Computed values

crystal & symmetry & method & result \\
\hline
ThCuNTe & P4/nmm & r2SCAN meta-GGA & mass per unit volume 8.93 g/cm³; energy of cohesion 5.54 eV/atom \\
Pd₃Ru₂Sb₅ & Pnma & r2SCAN+rVV10 & mass per unit volume 9.63 g/cm³; energy above the convex hull of competing phases 44 meV per atom; energy of cohesion 4.39 eV/atom; density of states at the Fermi energy 0.45 per eV per atom \\
Nb₂SnO₇ & Cm & r2SCAN meta-GGA & mass per unit volume 4.94 g/cm³; energy above the convex hull of competing phases 59 meV per atom; energy of cohesion 6.13 eV/atom \\
BeMoSiO6 & P1 & r2SCAN meta-GGA & mass per unit volume 3.34 g/cm³; energy above the convex hull of competing phases 104 meV per atom; energy of cohesion 5.95 eV/atom \\